Formula, Symmetry, System, Functional, Result
intermetallic Nb2RuPd5, Pbam, "neutral oxygen interstitial defect (O_{i}), 32-atom cell", OFR2, density of states within about 0.4 eV of the Fermi level 0.500 states/eV per atom
Ba5Mg4Ga, -, "(110) film, about 9 Å thick ({110} on the underlying cubic axes), with Al for the outermost Ga", DFT-PBEsol, mean distance to the nearest neighbour 3.540 Å; height between the outermost atoms 6.140 Å; distance from a replaced site to the nearest atom of the rest of the film 3.369 Å